Compound & Symmetry & System & Theory & Density of electronic states g(E) within roughly 0.4 eV on either side of the Fermi level [states/eV per atom] \\
\hline
Ta$_{3}$Nb$_{2}$Mo$_{2}$P$_{7}$ & P3m1 & substitutional Hf impurity at the Nb site (Hf$_\text{Nb}$) (site 2 of 2), 1-in-6 replacement & BEEF-vdW & 0.354 \\
Ga$_{4}$Bi$_{3}$Sb & P$\bar{4}$3m & - & LDA & 0.103 \\